DFT results

crystal; space group; case; theory; remark; result
rock salt indium(III) nitride; #225; neutral indium vacancy defect, 32 atoms per supercell; PBEsol; doubtful; density of states within about 0.4 eV of the Fermi level 0.375 states/eV per atom
ordered Hf0.25Zr0.75N; #44; -; r2SCAN; -; density of states within about 0.4 eV of the Fermi level 0.249 states/eV per atom
TiPtSSe3; #156; neutral interstitial hydrogen, 24 atoms per supercell; GFN1-xTB (tight binding); doubtful: it relaxed to a cell whose proportions differ from the given one's by over 8%; density of states within about 0.4 eV of the Fermi level 0.866 states/eV per atom
niobium tungsten sulfide NbWS4; #187; -; rVV10; doubtful; density of states within about 0.4 eV of the Fermi level 0.375 states/eV per atom
Ti2TaVGe4Si4; #21; -; LDA; -; density of states within about 0.4 eV of the Fermi level 0.354 states/eV per atom
tin platinum selenide SnPt2Se6; #164; -; LDA; -; density of states within about 0.4 eV of the Fermi level 0.160 states/eV per atom
rock-salt YAs; Fm-3m; neutral As vacancy, 32-atom cell; WC; -; density of states within about 0.4 eV of the Fermi level 0.232 states/eV per atom
palladium indium phosphide Pd5InP; #123; -; MS2; -; density of states within about 0.4 eV of the Fermi level 0.195 states/eV per atom
platinum palladium silicide PtPdSi2; #26; arsenic-on-silicon substitution (next to 4 Pd, 2 Pt and 2 Si), +2.4% biaxial strain in the (010) plane (indexed on the ordered cell), 25% As doping; LDA; -; density of states within about 0.4 eV of the Fermi level 0.315 states/eV per atom
iridium tungsten oxide IrWO5; #38; neutral iridium on the tungsten site, 28 atoms per supercell; r2SCAN; -; density of states within about 0.4 eV of the Fermi level 0.288 states/eV per atom
Ta3SeS5; -; two-dimensional crystal; PBEsol; -; density of states within about 0.4 eV of the Fermi level 0.433 states/eV per atom
MgAg2Al; Fm-3m; neutral Mg vacancy, 32-atom cell; PBE; -; density of states within about 0.4 eV of the Fermi level 0.252 states/eV per atom
Ti6BSi2; P-62m; -; PBEsol; -; density of states within about 0.4 eV of the Fermi level 0.724 states/eV per atom
ZrBr3; P63/mcm; I substituting for Br, 5.56% I; PBE+D3(BJ); doubtful; density of states within about 0.4 eV of the Fermi level 0.300 states/eV per atom
NbWS2Se2; #187; tellurium-on-selenium substitution, 1 in every 8 substituted; PBE+D3(BJ); doubtful; density of states within about 0.4 eV of the Fermi level 0.438 states/eV per atom
Hf-Pd-Al compound Hf2PdAl3; #166; gold-on-palladium substitution, 1 in every 4 substituted; PBEsol; -; density of states within about 0.4 eV of the Fermi level 0.765 states/eV per atom
β-Nb2N; P-31m; -; TPSS; -; density of states within about 0.4 eV of the Fermi level 0.406 states/eV per atom
Hf2Te3S3; -; sheet; r2SCAN; -; density of states within about 0.4 eV of the Fermi level 0.167 states/eV per atom
ZrMoSe2Te2; #6; neutral selenium vacancy defect (site 2 of 2), 24 atoms per supercell; LDA; -; density of states within about 0.4 eV of the Fermi level 0.537 states/eV per atom
TaTiW2; P2/m; -; PW91; -; density of states within about 0.4 eV of the Fermi level 1.043 states/eV per atom
Mn-Fe-Co-Pd compound MnFeCo5Pd; #123; -; PBEsol; -; "density of states within about 0.4 eV of the Fermi level 1.366 states/eV per atom; spin polarisation near the Fermi level -6.68 %; largest spin moment on one atom 2.802 μB"
bcc tungsten; -; -; optB88-vdW; -; density of states within about 0.4 eV of the Fermi level 0.506 states/eV per atom
Ti-Ga compound TiGa3; #221; -; PBEsol; -; density of states within about 0.4 eV of the Fermi level 0.537 states/eV per atom
GeSi2C2Sn; #156; gallium-on-germanium substitution, 1 in every 9 substituted; r2SCAN; -; density of states within about 0.4 eV of the Fermi level 0.097 states/eV per atom
hafnium tin selenide HfSn3Se8; #10; sulfur-on-selenium substitution (site 3 of 4), 1 in every 16 substituted; PBE+D3(BJ); -; density of states within about 0.4 eV of the Fermi level 0.141 states/eV per atom
tin arsenide Sn4As3; #166; neutral tin self-interstitial, 28 atoms per supercell; r2SCAN+rVV10; -; density of states within about 0.4 eV of the Fermi level 0.309 states/eV per atom
HfPd2; I4/mmm; -; r2SCAN; -; density of states within about 0.4 eV of the Fermi level 0.499 states/eV per atom
Mn-Fe-Ni-Pt compound MnFeNi2Pt4; #139; -; r2SCAN; -; "density of states within about 0.4 eV of the Fermi level 0.552 states/eV per atom; spin polarisation near the Fermi level -30.39 %; largest spin moment on one atom 3.923 μB"
MnVAlB2; C2/m; -; LDA; -; density of states within about 0.4 eV of the Fermi level 0.504 states/eV per atom
SnGeSi; #156; indium-on-germanium substitution (next to 1 Ge and 3 Sn), 1 in every 8 substituted; r2SCAN; -; density of states within about 0.4 eV of the Fermi level 0.101 states/eV per atom
Y-Fe-Al compound YFe4Al8; #139; neutral iron on the aluminum site (14-fold site), 26 atoms per supercell; PBE; -; "density of states within about 0.4 eV of the Fermi level 0.624 states/eV per atom; spin polarisation near the Fermi level -29.39 %; net spin moment of the cell 13.52 μB; largest spin moment on one atom 2.423 μB"
vanadium tantalum carbide VTaC2; #123; neutral carbon vacancy defect (next to 4 Ta and 2 V), 32 atoms per supercell; r2SCAN+D3(BJ)+SOC; -; density of states within about 0.4 eV of the Fermi level 0.519 states/eV per atom